Calculated properties

At the PBE+D3(BJ) level, ordered In<sub>0.25</sub>Ga<sub>0.75</sub>N (space group P3m1) (uniaxial [0001] strain of -3%, laterally clamped) shows a CBM effective mass of 0.14 m0.